Computed values

formula, functional, remark, result
Sr0.5Ca0.5HfO3/SrSn0.75Ti0.25O3 on GdScO3(001), a dielectric-dependent hybrid + spin-orbit coupling, -, hole barrier from the first layer into the second 0.050 eV; calculated first layer's gap 6.388 eV; calculated second layer's gap 5.310 eV
FeGe deposited on AlGaN₂ (101̄0), r2SCAN with HSE06 band edges, this method failed its lab check, electron barrier 1.63 eV; hole barrier 2.55 eV